Task: estimate the LAK on r2SCAN geometries result for an O atom (bonded to 1 In, 1 Ga and 1 Zn at 1.82 to 2.12 Å) in amorphous InGaZnO4 generated with a cooling rate of 3 K/ps (melt-quench model no. 5, without defects) (remark: such values missed their lab check; a learned potential made the glass).
Answer: quadrupole coupling C_Q of ¹⁷O 3.45 MHz